Calculated properties

compound & system & theory & remark & mean bond length of N bound to 3 cations (at the surface) [Å] & mean Bader charge of N bound to 3 cations (at the surface) [e] & mean bond length of O bound to 2 cations (at the surface) [Å] & mean Bader charge of O bound to 2 cations (at the surface) [e] & mean bond length of O bound to 3 cations (at the surface) [Å] & mean Bader charge of O bound to 3 cations (at the surface) [e] \\
\hline
a free-standing (110) film of 4 cation layers cut from rutile (P42/mnm) GeO2 & 2×1 cell, with 1 × (3 O replaced by 2 N) on each face per 36 Å² cell & r2SCAN+rVV10 & not checked against measurements & 1.87 & -1.50 & 1.80 & -1.20 & 1.94 & -1.27 \\